{"formula": "Cr2MnIrN", "sg": "#25", "xc": "r2SCAN meta-GGA", "Cr 3d partial density of states at the Fermi level per eV per Cr atom": 0.95, "Mn 3d partial density of states at the Fermi level per eV per Mn atom": 0.45, "Ir 5d partial density of states at the Fermi level per eV per Ir atom": 0.83, "N 2p partial density of states at the Fermi level per eV per N atom": 0.16}
{"formula": "Au5Sn2Sb2", "sg": "#12", "xc": "r²SCAN+rVV10", "g(E_F) [per eV per atom]": 0.35}